Formula & System & Method & Remark & Result \\
\hline
hydroxylated hexagonal (wurtzite) ZnO(10$\bar{1}$0) with terminal OH at 3.0, bridging OH at 3.0 and H$_2$O at 3.0 per nm² & surface O atom (bonded to H and 3 Zn; donating an H bond to O; 1.7 Å below the adsorbate-free surface's top heavy atom) beside reacted HCOOH (split into CHO2 (on Zn) and H (on O)), at a coverage of 0.75/nm² & HSE06 ΔSCF on r2SCAN+rVV10 geometries & other products may be lower & core-level O 1s binding energy (from the vacuum level of the adsorbate-free surface, calibrated to one measured line) 536.53 eV; core-level O 1s binding-energy shift (relative to the substrate's own line) 1.58 eV \\
bare diamond(100), with symmetric dimers (2×1) & etch step F2(g) → 2 F (each on 1 C) (F2 breaking its F-F bond), 1.01 nm² cell & r2SCAN+rVV10 & r2SCAN+rVV10's magnetism here may be an artefact; charges from the smooth valence density & total Bader charge of the atoms that came from the gas (with the products adsorbed) -1.33 e \\
layered hexagonal (held flat) ZnO with Na on 16.7% of the cation sites and In on 16.7% of the cation sites & stress-free, one quasi-random Zn32Na8In8O48 cell & r2SCAN+rVV10 & - & effective coordination number of O 4.3; mean bond length of O 2.072 Å \\
threefold-coordinated Si atom with one dangling bond and three Si neighbours, near the interface between HfSiO$_4$ and Si(001) & 0.6 Å into the Si from interface 1, the upper (001) face of Si against HfSiO4, total charge 0, reaction: Si• + H2S → Si-SH + H & HISS + transition-state theory with a kT/h prefactor & one path at one site in one model; a route with other bond changes is lower; the released atom ends up bonded, not free; an end point may not be fully relaxed; more than one step, with one saddle converged; not checked against measurements & log10 of the zero-point-corrected reverse rate per second (at 125 °C) 9.2; log10 of the zero-point-corrected reverse rate per second (at 400 °C) 11.0 \\